With r2SCAN+SOC, we obtain for a 2D sheet of AlSe (aluminum selenide) (lattice fixed to that of GaSe) an EA of 3.75 eV.